Computed values

r²SCAN+rVV10 run on clean (111) surface of copper, reaction OctSH → C8H17S* + H* (by S-H scission; OctSH = 1-octanethiol), slab cell with a surface area of 1.48 nm² (remark: this method missed its lab check on barriers) finished: surface reaction barrier starting from the adsorbed state = 0.49 eV, E_TS relative to the separated reactants = -1.15 eV